r²SCAN shifted to the HSE06 gap gives the sodium barium iron nitride NaBa2Fe2N3 (C2/c, no. 15) a refractive index n (λ → ∞) of 2.86, a high-frequency dielectric constant of 8.16, an index of refraction at 589 nm of 3.31, a Δn(λ → ∞) of 0.642, a birefringence (λ = 589 nm) of 1.119 and a direct optical absorption onset E_onset at 1 μm⁻¹ of 1.59 eV.

r²SCAN+rVV10 gives C6H9ClN2O6P2 (P-1, no. 2) a main component Vzz of the EFG tensor at Cl of 37.2 ×10²¹ V/m², a (Vxx − Vyy)/Vzz at the Cl site of 0.12, an absolute value of the nuclear quadrupole coupling constant of chlorine of 73.5 MHz and a highest Cl NQR frequency of 36.8 MHz.

r²SCAN gives the hafnium zirconium sulfide HfZrS3 (C2/m, no. 12) an elastic constant C46 of 17.7 GPa.

r²SCAN shifted to the HSE06 gap gives RbTa(PO4)2 (P-3) a refractive index perpendicular to the c axis at 589 nm of 1.69 and an index of refraction along c at a wavelength of 589 nm of 1.71.

r²SCAN+rVV10 shifted to the HSE06 gap predicts that InSbSe3 (Cmc21) has a refractive index n (λ → ∞) of 3.58, a high-frequency dielectric constant of 12.8, an index of refraction at 589 nm of 3.79, a Δn(λ → ∞) of 0.146, a birefringence (λ = 589 nm) of 0.715 and a direct optical absorption onset E_onset at 1 μm⁻¹ of 1.44 eV.

HSE predicts that the lithium gallium hydride Li2GaH5 (I41/amd, no. 141) has a computed minimum direct band gap of 4.79 eV and a computed band gap in the presence of spin-orbit coupling of 4.62 eV.

r²SCAN+rVV10 shifted to the HSE06 gap gives C14H13N3O3S (P21) a refractive index at 589 nm in a direction 40° from the a axis of 1.73, a refractive index at 589 nm for light polarized along b of 1.82 and a principal refractive index at 589 nm (axis inclined 13° to c) of 1.94.

r²SCAN predicts that the barium cobalt rhodium oxide BaCoRhO6 (P1, no. 1) has an average on-site plus induced spin moment μs per Co of 1.19 μ_B and an average on-site plus induced spin moment μs per Rh of 2.45 μ_B.

r²SCAN gives the Cu-Au-Zn compound CuAu6Zn8 (R-3, no. 148) a real part ε1 of the complex permittivity for 633 nm light of -11 and an absorptive part ε2 of the complex permittivity for 633 nm light of 14.

r²SCAN gives antiperovskite Fe3SnC an imaginary part of the interband dielectric function at 3 eV of 16 and an imaginary part of the interband dielectric function at 5 eV of 11.

r²SCAN gives the La-Fe compound LaFe3 (R-3m, no. 166) a μ_0M_s of 1.18 T and a spin polarization at the Fermi level of -49 %.

r²SCAN predicts that alpha-MgPd3 has an unscreened intraband plasma energy of 4.38 eV, a lowest principal unscreened plasma frequency of 3.48 eV, a plasmonic FOM (−Re ε/Im ε) at 633 nm of 0.42, a solar absorptance αs (opaque) of 34 %, a luminous transmittance T_lum for a 10 nm thin film of 24 % and a hyperbolic bandwidth of 0.00 eV.

r²SCAN predicts that the cesium silver beryllium fluoride CsAgBeF4 (P21/m, no. 11) has a distance to the convex hull of 1 meV per atom, a cohesive energy (E_coh) of 4.30 eV per atom and a mass per unit volume of 4.80 g cm⁻³.

r²SCAN gives LaMgSiH (P4/nmm) an avg. Bader vol. (La) of 22.1 Å³, an avg. Bader vol. (Mg) of 6.7 Å³, an avg. Bader vol. (Si) of 37.9 Å³ and an avg. Bader vol. (H) of 8.2 Å³.

r²SCAN gives the strontium nickel gallium germanide Sr2NiGa3Ge4 (P-4m2, no. 115) a distance between the nearest gallium and germanium atoms of 2.54 Å, a distance between the nearest nickel and germanium atoms of 2.55 Å and a distance between the nearest strontium and nickel atoms of 3.32 Å.

r²SCAN predicts that the La-Cu-Zn compound La2CuZn16 (R3m, no. 160) has an unscreened intraband plasma energy of 3.73 eV, a lowest bulk plasmon energy of 12.41 eV, a plasmonic FOM (−Re ε/Im ε) at 633 nm of 0.14, a solar absorptance αs (opaque) of 33 %, a luminous transmittance T_lum for a 10 nm thin film of 13 % and a hyperbolic bandwidth of 0.00 eV.